First-principles data

According to HSE06, CaAs2 [Pnma] has a computed band gap E_g of 0.00 eV. At the r2SCAN+U level, Li4MnSnW2O12 [P1] shows a cell volume per atom of 9.9 A^3/atom. According to r2SCAN+rVV10, GeTe [Cmcm] has a formation energy from the elements of 0.01 eV/atom. Measurements on GeTe (R3m) find a formation enthalpy of -7.8 kcal/mol (298 K). According to r²SCAN, sodium zirconium phosphate (NaZr2(PO4)3) [R-3c] has a formation energy from the elements of -2.95 eV/atom.